Calculated properties

BaSrZr2O6 (P4/mmm) was studied in r2SCAN+rVV10, where its computed energy gap equals 3.77 eV. trigonal ReMo2TiS8 (P3m1, No. 156) (ε_biax = +3% in the (0001) plane) was studied in DFT-LDA, where its computed energy gap equals 0.00 eV.